DFT results

Crystal & Case & Functional & Result \\
\hline
transition state of the gas-phase oxidative addition IrCp(CO) + SiH2Cl2 → IrH(SiHCl2)Cp(CO) & triplet PES & ωB97X-D3(BJ) & magnitude of ν$_{imag}$ 83 cm-1; Hirshfeld group charge Q of the atoms originating from the first reactant 0.09 e; summed atomic spin populations Σρ_spin of the reactant 1 fragment 1.77 \\
saddle point for the gas-phase SiH$_{4}$ + HCl → SiH$_{3}$Cl + H$_{2}$ protonolysis reaction & on the singlet potential energy surface & ωB97X-D3(BJ) & magnitude of ν$_{imag}$ 947 cm-1; silicon–hydrogen interatomic distance for the additional bond joining the reactants 1.81 Å; Mayer bond order of the additional Si–H bond between the two reactants 0.22; Hirshfeld group charge Q of the atoms originating from the first reactant 0.20 e \\
the transition state of the gas-phase reaction Si(OCH3)3(CH2CH2CH3) + HOSiH2OSiH2OH → Si(OCH3)2(CH2CH2CH3)(OSiH2OSiH2OH) + CH3OH & singlet path; second reactant: a molecular model of a pair of neighbouring silanols; surface modeled: silica & ωB97X-D3(BJ) & magnitude of ν$_{imag}$ 724 cm-1; Hirshfeld group charge Q of the atoms originating from the first reactant 0.17 e \\
TS(WO$_{2}$Cl$_{2}$ + CH$_{3}$OH → WO(CH$_{3}$O)(OH)Cl$_{2}$, gas-phase addition) & on the singlet potential energy surface & ωB97X-D3(BJ) & magnitude of ν$_{imag}$ 1528 cm-1; Hirshfeld group charge Q of the atoms originating from the first reactant -0.07 e \\
transition state of the gas-phase protolysis RhCp(CO)2 + N2H4 → Rh(NH2NH)(CO)2 + CpH & on the singlet potential energy surface & ωB97X-D3(BJ) & magnitude of ν$_{imag}$ 219 cm-1; Hirshfeld group charge Q of the atoms originating from the first reactant 0.12 e \\
first-order saddle point for formation of In(CH$_{2}$)(CH$_{3}$)$_{2}$ and H$_{2}$ from In(CH$_{3}$)$_{3}$ and atomic H via gas-phase abstraction & on the doublet potential energy surface & ωB97X-D3(BJ) & magnitude of ν$_{imag}$ 1452 cm-1; Hirshfeld group charge Q of the atoms originating from the first reactant 0.03 e; summed atomic spin populations Σρ_spin of the reactant 1 fragment 0.59 \\
the transition state of the gas-phase reaction Si(CH3)3(OCH3) + SiH(OSiH3)3 → SiH(CH3)3 + Si(OCH3)(OSiH3)3 & singlet path; second reactant: a molecular model of a hydride; surface modeled: silica & ωB97X-D3(BJ) & magnitude of ν$_{imag}$ 149 cm-1; Hirshfeld group charge Q of the atoms originating from the first reactant 0.14 e \\
saddle point for the gas-phase SiCl(CH$_{3}$)$_{3}$ + HCOOH → Si(CH$_{3}$)$_{3}$(OCHO) + HCl protonolysis reaction & on the singlet potential energy surface & ωB97X-D3(BJ) & magnitude of ν$_{imag}$ 165 cm-1; Hirshfeld group charge Q of the atoms originating from the first reactant -0.15 e \\